PBE gives α-cristobalite SiO2 in P41212 a relative total energy (C2221 phase taken as zero) of -0.99 meV/atom.